crystal & case & functional & remark & result \\
\hline
Hf0.5Zr0.5O2:Te (Pca2₁, Te on 12.5% of cation sites) & fully relaxed Hf14Zr14Te4O64 supercell, one special quasi-random structure & r²SCAN+rVV10 & - & mean static permittivity (at fixed strain) 27.6; static permittivity along the long axis a (at fixed strain) 29.5; static permittivity along b (at fixed strain) 28.0; static permittivity along the polar axis c (at fixed strain) 25.2 \\
gadolinium-doped HfO2 in the polar Pca2_1 phase, Gd on 6.25% of cation sites with compensating V_O on 1.56% of O sites & (111)-oriented film at -1% biaxial strain, single Hf30Gd2O63 special quasirandom structure & DFT (PBEsol) & not checked against measurements & mean static permittivity (at fixed strain) 21.9; static permittivity normal to the film (at fixed strain) 22.4; mean optical permittivity 5.09; static permittivity along the long axis a (at fixed strain) 19.5; static permittivity along b (at fixed strain) 23.6; static permittivity along the polar axis c (at fixed strain) 22.6 \\
tetragonal (P42/nmc) Hf0.5Zr0.5O2 with Gd on 6.25% of the cation sites and Ta on 6.25% of the cation sites & stress-free, one quasi-random Hf14Zr14Gd2Ta2O64 cell & DFT (PBEsol) & the same calculation in r2SCAN+rVV10 missed its lab check; linear only in small fields & mean static permittivity (at fixed strain) 57.7; lowest principal static permittivity (at fixed strain) 21.9; middle principal static permittivity (at fixed strain) 67.6; highest principal static permittivity (at fixed strain) 83.6 \\
(001) SrTiO3/CaHfO3 perovskite SL & 1 and 1 cation planes in turn, stress-free, space group Pc, pseudocubic axes a ≤ b, single domain at 0 K and fixed strain & DFT (PBEsol) & the same calculation in r2SCAN+rVV10 missed its lab check; the cell is polar, so this may be a frozen ferroelectric's response; omits the quantum motion that keeps real SrTiO3 non-polar & mean static permittivity 51.3; static permittivity normal to the layers 64.9; static permittivity along a 44.5; static permittivity along b 44.5; static permittivity along c 65.0 \\
HfO2 with the monoclinic P21/c structure and 6.25% cationic substitution by Ti & epitaxial constraint: polar phase (111), biaxial strain -2%, orientation of lowest energy for this phase, 1 SQS, Hf30Ti2O64 & DFT (PBEsol) & not checked against measurements; the monoclinic phase is strongly distorted & mean static permittivity (at fixed strain) 22.3; static permittivity normal to the film (at fixed strain, with its long axis at about 55° to the film's normal, its twofold axis at about 55° to the film's normal and the normal within its acute angle) 21.0; mean optical permittivity 5.06; lowest principal static permittivity (at fixed strain) 15.8; middle principal static permittivity (at fixed strain) 21.6; highest principal static permittivity (at fixed strain) 29.4 \\
monoclinic P21/c HfO2 with 6.25% Sc substitution on the cation sublattice and, on the O sublattice, 1.56% charge-compensating plus 3.12% uncompensated vacancies & fully relaxed Hf30Sc2O61 supercell, one special quasi-random structure & DFT (r2SCAN) & not checked against measurements & mean static permittivity (at fixed strain) 17.8; mean optical permittivity 4.91; lowest principal static permittivity (at fixed strain) 15.0; middle principal static permittivity (at fixed strain) 18.3; highest principal static permittivity (at fixed strain) 20.0 \\
rutile TiO2 supercell (16 formula units) with 1 Mg substituting for Ti and 2 F for O & lowest arrangement found, stress-free, space group C2/m, the ideal rutile cell's axes a ≤ b, single domain at 0 K and fixed strain & r²SCAN+rVV10 with PBEsol's Born charges and ε∞ & this method missed its lab check; functionals disagree over twofold along one direction; functionals disagree on whether it's polar; the soft mode is very sensitive to the pseudopotentials; undoped rutile TiO2 comes out much too soft & mean static permittivity 318; static permittivity along a 213; static permittivity along b 213; static permittivity along c 530 \\
tetragonal (P42/nmc) ZrO2:La with La at a cation-site fraction of 6.25% and compensating V_O at an O-site fraction of 1.56% & epitaxial constraint: polar phase (111), biaxial strain +2%, orientation of lowest energy for this phase, 1 SQS, Zr30La2O63 & DFT (r2SCAN) & the same calculation in r2SCAN+rVV10 missed its lab check; the tetragonal cell is distorted, and is tetragonal only on average & mean static permittivity (at fixed strain) 39.9; static permittivity normal to the film (at fixed strain, with its fourfold axis at about 55° to the film's normal) 29.4; lowest principal static permittivity (at fixed strain) 20.8; middle principal static permittivity (at fixed strain) 34.8; highest principal static permittivity (at fixed strain) 64.1 \\
tetragonal (P42/nmc) HfO2:Y with Y at a cation-site fraction of 6.25% and compensating V_O at an O-site fraction of 1.56% & epitaxial constraint: polar phase (111), biaxial strain -3%, orientation of lowest energy for this phase, 1 SQS, Hf30Y2O63 & DFT (PBEsol) & the same calculation in r2SCAN+rVV10 missed its lab check; the tetragonal cell is distorted, and is tetragonal only on average & mean static permittivity (at fixed strain) 21.6; static permittivity normal to the film (at fixed strain, with its fourfold axis at about 55° to the film's normal) 20.0; lowest principal static permittivity (at fixed strain) 16.9; middle principal static permittivity (at fixed strain) 22.1; highest principal static permittivity (at fixed strain) 25.7 \\
tetragonal (P42/nmc) ZrO2 with Gd on 6.25% of the cation sites, Ge on 3.12% of the cation sites and compensating vacancies on 1.56% of the O sites & stress-free, one quasi-random Zr29Gd2GeO63 cell & DFT (PBEsol) & the same calculation in r2SCAN+rVV10 missed its lab check & mean static permittivity (at fixed strain) 37.0; lowest principal static permittivity (at fixed strain) 23.5; middle principal static permittivity (at fixed strain) 41.3; highest principal static permittivity (at fixed strain) 46.1 \\
yttrium-doped ZrO2 in the polar Pca2_1 phase, Y on 6.25% of cation sites with compensating V_O on 1.56% of O sites & (111)-oriented film at +2% biaxial strain, single Zr30Y2O63 special quasirandom structure & DFT-LDA & not checked against measurements & mean static permittivity (at fixed strain) 28.4; static permittivity normal to the film (at fixed strain) 27.8; mean optical permittivity 5.39; static permittivity along the long axis a (at fixed strain) 22.5; static permittivity along b (at fixed strain) 29.5; static permittivity along the polar axis c (at fixed strain) 33.0 \\
vacancy-compensated Ba-doped Hf0.5Zr0.5O2 (monoclinic, P21/c) with 3.12% Ba on cation sites and 1.56% vacancies on O sites & epitaxial constraint: polar phase (111), biaxial strain +2%, orientation of lowest energy for this phase, 1 SQS, Zr16Hf15BaO63 & DFT (r2SCAN) & not checked against measurements & mean static permittivity (at fixed strain) 20.3; static permittivity normal to the film (at fixed strain, with its long axis at about 55° to the film's normal, its twofold axis at about 55° to the film's normal and the normal within its obtuse angle) 21.5; mean optical permittivity 4.82; lowest principal static permittivity (at fixed strain) 16.9; middle principal static permittivity (at fixed strain) 21.8; highest principal static permittivity (at fixed strain) 22.3 \\
tetragonal polymorph of ZrO2 (P42/nmc) & at its own relaxed lattice constants & r²SCAN+rVV10 & this method missed its lab check & mean static permittivity (at fixed strain) 48.7; lowest principal static permittivity (at fixed strain) 18.2; middle principal static permittivity (at fixed strain) 63.4; highest principal static permittivity (at fixed strain) 64.4 \\
lanthanum-doped HfO2 in the polar Pca2_1 phase, La on 6.25% of cation sites with compensating V_O on 1.56% of O sites & (111)-oriented film at +1% biaxial strain, single Hf30La2O63 special quasirandom structure & r²SCAN+rVV10 & not checked against measurements & mean static permittivity (at fixed strain) 23.2; static permittivity normal to the film (at fixed strain) 22.4; mean optical permittivity 4.70; static permittivity along the long axis a (at fixed strain) 20.4; static permittivity along b (at fixed strain) 24.3; static permittivity along the polar axis c (at fixed strain) 24.8 \\
polar orthorhombic (Pca21) Hf0.5Zr0.5O2 with Sc on 12.5% of the cation sites and compensating vacancies on 3.12% of the O sites & (001) film at -2% biaxial strain, one quasi-random Hf14Zr14Sc4O62 cell & DFT (r2SCAN) & not checked against measurements; the polar phase is strongly distorted & mean static permittivity (at fixed strain) 28.0; static permittivity normal to the film (at fixed strain) 38.8; mean optical permittivity 4.81; static permittivity along the long axis a (at fixed strain) 20.8; static permittivity along b (at fixed strain) 24.4; static permittivity along the polar axis c (at fixed strain) 38.8 \\
P21/c-phase Hf0.5Zr0.5O2 doped with tungsten (6.25% of cation sites), charge-balanced by cation vacancies (3.12% of cation sites) & fully relaxed Zr15Hf14W2O64 supercell, one special quasi-random structure & DFT (PBEsol) & - & mean static permittivity (at fixed strain) 20.6; lowest principal static permittivity (at fixed strain) 16.7; middle principal static permittivity (at fixed strain) 21.7; highest principal static permittivity (at fixed strain) 23.2 \\
polar orthorhombic (Pca21) HfO2 with Si on 6.25% of the cation sites & (001) film at -1% biaxial strain, one quasi-random Hf30Si2O64 cell & DFT-LDA & not checked against measurements & mean static permittivity (at fixed strain) 22.9; static permittivity normal to the film (at fixed strain) 25.9; mean optical permittivity 5.08; static permittivity along the long axis a (at fixed strain) 18.3; static permittivity along b (at fixed strain) 24.7; static permittivity along the polar axis c (at fixed strain) 25.9 \\
vacancy-compensated Dy-doped ZrO2 (monoclinic, P21/c) with 18.8% Dy on cation sites and 4.69% vacancies on O sites & fully relaxed Zr26Dy6O61 supercell, one special quasi-random structure & DFT-LDA & - & mean static permittivity (at fixed strain) 18.5; lowest principal static permittivity (at fixed strain) 16.4; middle principal static permittivity (at fixed strain) 18.9; highest principal static permittivity (at fixed strain) 20.2 \\
HfO2:V,N (P21/c monoclinic) with 3.12% cation-site V and 1.56% anion-site N & fully relaxed Hf31VO63N supercell, one special quasi-random structure & r²SCAN+rVV10 & - & mean static permittivity (at fixed strain) 17.9; lowest principal static permittivity (at fixed strain) 14.9; middle principal static permittivity (at fixed strain) 19.0; highest principal static permittivity (at fixed strain) 19.9 \\
monoclinic (P21/c) Hf0.5Zr0.5O2 with La on 6.25% of the cation sites, compensating vacancies on 1.56% of the O sites and uncompensated vacancies on 3.12% of the O sites & stress-free, one quasi-random Hf15Zr15La2O61 cell & r²SCAN+rVV10 & not checked against measurements & mean static permittivity (at fixed strain) 19.8; mean optical permittivity 5.31; lowest principal static permittivity (at fixed strain) 16.4; middle principal static permittivity (at fixed strain) 20.4; highest principal static permittivity (at fixed strain) 22.5 \\
tetragonal (P42/nmc) Hf0.5Zr0.5O2:Y with Y at a cation-site fraction of 6.25% and compensating V_O at an O-site fraction of 1.56% & epitaxial constraint: polar phase (111), biaxial strain -2%, orientation of lowest energy for this phase, 1 SQS, Hf15Zr15Y2O63 & DFT (PBEsol) & the same calculation in r2SCAN+rVV10 missed its lab check; the tetragonal cell is distorted, and is tetragonal only on average & mean static permittivity (at fixed strain) 35.5; static permittivity normal to the film (at fixed strain, with its fourfold axis at about 55° to the film's normal) 39.5; lowest principal static permittivity (at fixed strain) 21.1; middle principal static permittivity (at fixed strain) 38.1; highest principal static permittivity (at fixed strain) 47.3 \\
magnesium-doped ZrO2 in the polar Pca2_1 phase, Mg on 3.12% of cation sites with compensating V_O on 1.56% of O sites & (111)-oriented film at -1% biaxial strain, single Zr31MgO63 special quasirandom structure & DFT (PBEsol) & not checked against measurements & mean static permittivity (at fixed strain) 25.6; static permittivity normal to the film (at fixed strain) 26.6; mean optical permittivity 5.43; static permittivity along the long axis a (at fixed strain) 21.8; static permittivity along b (at fixed strain) 27.2; static permittivity along the polar axis c (at fixed strain) 27.7 \\
polar orthorhombic (Pca21) HfO2 & (001) film at +3% biaxial strain & DFT (PBEsol) & not checked against measurements & mean static permittivity (at fixed strain) 26.7; static permittivity normal to the film (at fixed strain) 26.0; mean optical permittivity 5.12; static permittivity along the long axis a (at fixed strain) 21.8; static permittivity along b (at fixed strain) 32.2; static permittivity along the polar axis c (at fixed strain) 26.0 \\
Hf0.5Zr0.5O2:Al,F (P21/c monoclinic) with 3.12% cation-site Al and 1.56% anion-site F & fully relaxed Zr16Hf15AlO63F supercell, one special quasi-random structure & DFT (PBEsol) & - & mean static permittivity (at fixed strain) 19.1; lowest principal static permittivity (at fixed strain) 15.8; middle principal static permittivity (at fixed strain) 20.0; highest principal static permittivity (at fixed strain) 21.6 \\
tetragonal (P42/nmc) ZrO2 with Ce on 6.25% of the cation sites & stress-free, one quasi-random Zr30Ce2O64 cell & DFT (PBEsol) & the same calculation in r2SCAN+rVV10 missed its lab check & mean static permittivity (at fixed strain) 49.5; lowest principal static permittivity (at fixed strain) 21.1; middle principal static permittivity (at fixed strain) 62.2; highest principal static permittivity (at fixed strain) 65.1 \\
rutile cell of 8 TiO2 formula units in which silicon replaces 1 of the titanium atoms & coherent (101) epilayer on SnO2 substrate, SG P1, ideal rutile crystal axes, single domain, 0 K, const. strain & DFT (PBEsol) & the same calculation in r2SCAN+rVV10 missed its lab check; the cell is polar, so this may be a frozen ferroelectric's response; undoped rutile TiO2 comes out much too soft & mean static permittivity 67.7; static permittivity normal to the film 51.6; static permittivity along a 62.4; static permittivity along b 65.1; static permittivity along c 75.7 \\
La,Y-codoped t-Hf0.5Zr0.5O2 (P42/nmc) with 3.12% La and 3.12% Y on the cation sublattice and 1.56% of O sites vacant for charge compensation & fully relaxed Hf15Zr15LaYO63 supercell, one special quasi-random structure & DFT-LDA & the same calculation in r2SCAN+rVV10 missed its lab check; the cell is held, and may deform if free; linear only in small fields & mean static permittivity (at fixed strain) 45.8; lowest principal static permittivity (at fixed strain) 22.9; middle principal static permittivity (at fixed strain) 45.1; highest principal static permittivity (at fixed strain) 69.4 \\
monoclinic (P21/c) HfO2 with Al on 6.25% of the cation sites and compensating vacancies on 1.56% of the O sites & clamped to the polar phase's (111) plane at +2% biaxial strain, in its own lowest orientation, one quasi-random Hf30Al2O63 cell & DFT (PBEsol) & not checked against measurements & mean static permittivity (at fixed strain) 19.6; static permittivity normal to the film (at fixed strain, with its long axis at about 55° to the film's normal, its twofold axis at about 55° to the film's normal and the normal within its obtuse angle) 19.3; mean optical permittivity 5.00; lowest principal static permittivity (at fixed strain) 16.1; middle principal static permittivity (at fixed strain) 20.1; highest principal static permittivity (at fixed strain) 22.5 \\
tetragonal (P42/nmc) HfO2:Yb with Yb at a cation-site fraction of 12.5% and compensating V_O at an O-site fraction of 3.12% & fully relaxed Hf28Yb4O62 supercell, one special quasi-random structure & DFT (PBEsol) & the same calculation in r2SCAN+rVV10 missed its lab check; the tetragonal cell is distorted, and is tetragonal only on average; the cell is held, and may deform if free; nearer to cubic than to tetragonal & mean static permittivity (at fixed strain) 28.6; lowest principal static permittivity (at fixed strain) 25.8; middle principal static permittivity (at fixed strain) 29.0; highest principal static permittivity (at fixed strain) 31.0 \\
gadolinium-doped ZrO2 in the polar Pca2_1 phase, Gd on 6.25% of cation sites with compensating V_O on 1.56% of O sites & (001)-oriented film at -3% biaxial strain, single Zr30Gd2O63 special quasirandom structure & DFT (PBEsol) & not checked against measurements & mean static permittivity (at fixed strain) 28.1; static permittivity normal to the film (at fixed strain) 36.4; mean optical permittivity 5.46; static permittivity along the long axis a (at fixed strain) 20.9; static permittivity along b (at fixed strain) 27.0; static permittivity along the polar axis c (at fixed strain) 36.4 \\
calcium-doped Hf0.5Zr0.5O2 in the polar Pca2_1 phase, Ca on 6.25% of cation sites with compensating V_O on 3.12% of O sites & fully relaxed Hf15Zr15Ca2O62 supercell, one special quasi-random structure & r²SCAN+rVV10 & - & mean static permittivity (at fixed strain) 22.8; static permittivity along the long axis a (at fixed strain) 19.9; static permittivity along b (at fixed strain) 23.3; static permittivity along the polar axis c (at fixed strain) 25.2 \\
P21/c monoclinic ZrO2 with 6.25% Al and 3.12% Ge cation-site substitution and 1.56% compensating O-site vacancies & fully relaxed Zr29Al2GeO63 supercell, one special quasi-random structure & DFT-LDA & - & mean static permittivity (at fixed strain) 19.0; lowest principal static permittivity (at fixed strain) 16.6; middle principal static permittivity (at fixed strain) 19.4; highest principal static permittivity (at fixed strain) 21.1 \\